## amorphous phase of InGaZnO4 (3 K/ps quench), Zn atom (bonded to 4 O at 1.92 to 2.09 Å), pristine, quenched model 2
r2SCAN results
remark: such values missed their lab check; a learned potential made the glass
QCC C_Q for Zn-67: 23.0 MHz
asymmetry parameter η of the electric field gradient tensor: 0.12